Simulation summary

Compound	Space group	Functional	Mean atomic volume [A^3/atom]
Tl3InP2Bi2	C2	HSE06	32.8